PET-OMat-S (machine-learned potential) gives intermetallic Fe4Pt2Pd2Ni(100) (C2/m, no. 12) (t_film = 10.7 Å) a surface energy of 1.89 J m-2.
r2SCAN+SOC predicts that Hf2Pt12AlGa (I4/mmm) has a DOS within ~0.4 eV of EF of 0.464 states/eV per atom and an E_mix (ref. HfPt6Ga and HfPt6Al, both P4/mmm) of 0.687 meV/atom.
r²SCAN gives zirconium tantalum titanium silicide (Zr3Ta2Ti3Si8) (Pm, no. 6) a lattice constant a of 5.127 Å, a lattice parameter b of 3.683 Å and a c-axis lattice parameter of 13.44 Å.
HSE predicts that a neutral vacant O site (Va_O) (4-fold site) in Al3O7P (R3m, no. 160) (33-atom cell, chemical potentials of the pure elements) (remark: doubtful: two programs disagree under PBEsol) has a formation energy of 5.62 eV.
MACE-MPA-0 (machine-learned potential) gives the (010) surface of CrCo5 (Cm) (6.2 Å film) a surface energy of 2.68 J m-2.
GGA-PBEsol predicts that sodium thallium bismuth iodide (NaTl2BiI6) (R3, no. 146) has an E_form of -0.83 eV atom⁻¹.
GGA-PBEsol gives the (110) surface of InSnBi (F-43m) (12.9 Å film) an electron work function of 4.19 eV.
GGA-PBEsol gives intermetallic YSc2Pd4Zn(11-20) (R-3m, no. 166) (t_film = 6.8 Å) a surface energy of 1.28 J m-2.
HSE06+D3(BJ) gives GaIn7S2Se6 (P1, no. 1) a calculated widest DOS gap near the Fermi level EF of 1.296 eV and a calculated gap between the highest occupied and lowest unoccupied levels of 1.296 eV.
r2SCAN+SOC gives intermetallic TaAuAg(110) (P4/nmm, no. 129) (t_film = 4.0 Å) (remark: doubtful: it includes the strain energy of another functional's geometry) a surface energy of 1.69 J m-2.
N12 predicts that intermetallic HfTaMnAu9 (I4/mmm, no. 139) (remark: doubtful: it includes the strain energy of another functional's geometry) has an E_mix (ref. Hf2MnAu9 and Ta2MnAu9, both P4/mmm) of -2.193 meV/atom.
PET-MAD-S 1.6 (machine-learned potential) gives intermetallic CsRbHg2 (P-1, no. 2) a compression modulus of 9 GPa.
r²SCAN predicts that an As-for-O substitution (As_O) (site 1 of 4) in tantalum vanadium oxide (TaVO5) (Pnma, no. 62) (site fraction 1/20) has a lattice constant a of 12.02 Å, a lattice parameter b of 5.593 Å, a c-axis lattice parameter of 7.087 Å, an average of the 2 shortest interatomic distances from the doping site of 2.465 Å and a change in average atomic volume of 3.234 %.
r²SCAN gives a neutral Au vacancy in Mg3AuN (Pm-3m) (40-atom cell) a DOS within ~0.4 eV of EF of 0.299 states/eV per atom.
LDA+SOC gives a thin (111)-oriented layer of intermetallic YbIn3 (≈8-Å-thick layer) (remark: doubtful) a DOS within ~0.2 eV of EF of 1.859 states/eV per atom.
r²SCAN predicts that the (110) surface of NpSe (Fm-3m) (8.0 Å film) has an electron work function of 2.86 eV.
HSE predicts that the neutral Nb self-interstitial (Nb_i) in vanadium niobium molybdenum oxide (VNbMo2O10) (P4mm, no. 99) (28 atoms/cell) has a DOS within ~0.4 eV of EF of 0.013 states/eV per atom, a total spin moment per cell of 3 Bohr magnetons and a largest local spin magnetic moment μ_spin of 1.432 Bohr magnetons.
HSE predicts that a neutral Ni vacancy in HfPdNiAl (P63mc) (32-atom cell, from the pure elements) (remark: doubtful: it includes the strain energy of another functional's geometry) has a formation energy of 2.17 eV.
GGA-PBEsol predicts that the (11-20) facet of tantalum niobium carbide (TaNbC) (P3m1, no. 156) (t_film = 7.8 Å) has a surface energy of 3.54 J m-2.
DFT-LDA predicts that intermetallic Ga7Al3 (C2/m, no. 12) has a DOS within ~0.2 eV of EF of 0.366 states/eV per atom.
r²SCAN predicts that H substituting for O (4-fold site) in Cd2SnO4 (Pbam) (1 in 16) (remark: doubtful: the result may have an error that comes from the set-up or the analysis) has an average of the 4 shortest interatomic distances from the doping site of 2.326 Å.
r²SCAN gives the (101) facet of barium iron silicide (BaFe2Si2) (I4/mmm, no. 139) (t_film = 3.8 Å) (remark: doubtful: the reference from which the result counts may be unsound) a surface energy of 1.06 J m-2.
optB88-vdW predicts that a Ca-for-Y substitution (Ca_Y) in barium yttrium tantalate (Ba2YTaO6) (I4/m, no. 87) (site fraction 1/4) (remark: doubtful: it includes the strain energy of another functional's geometry) has a ΔE_sub of 3.76 eV.
vdW-DF3-opt2 predicts that the (110) surface of IrRhZnAl (F-43m) (10.5 Å film) has a DOS within ~0.2 eV of EF of 0.415 states/eV per atom.
GGA-PBEsol gives intermetallic AgSn5 (Cmmm, no. 65) (remark: doubtful: it relaxed to a cell whose proportions differ from the given one's by over 8%) a DOS within ~0.2 eV of EF of 0.490 states/eV per atom.
mBEEF predicts that intermetallic AgAuSn(110) (F-43m, no. 216) (t_film = 11.3 Å) (remark: doubtful: it includes the strain energy of another functional's geometry) has a surface energy of 0.69 J m-2.
rev-vdW-DF2 predicts that scandium hafnium zirconium nitride (Sc2Hf3Zr3N8) (Fmmm, no. 69) has a calculated band gap Eg of 0.00 eV.
r²SCAN gives the neutral As self-interstitial (As_i) in ruthenium palladium arsenide (RuPdAs) (F-43m, no. 216) (48 atoms/cell) a DOS within ~0.4 eV of EF of 0.383 states/eV per atom.
r²SCAN predicts that a neutral In vacancy in YNi4In (F-43m) (24-atom cell, from the pure elements) has a formation energy of 1.46 eV.
HSEsol gives As3Ga2In2Sb(010) (Cm, no. 8) (t_film = 8.4 Å) a calculated band gap Eg of 1.51 eV.
BLYP predicts that neutral antisite Zr on the In sublattice (Zr_In) in L21 Au2InZr (32 atoms/cell) has a DOS within ~0.4 eV of EF of 0.450 states/eV per atom.
HSE predicts that the (11-20) facet of scandium zirconium phosphide (ScZrP2) (R-3m, no. 166) (t_film = 9.2 Å) (remark: doubtful: it includes the strain energy of another functional's geometry) has a surface energy of 1.63 J m-2.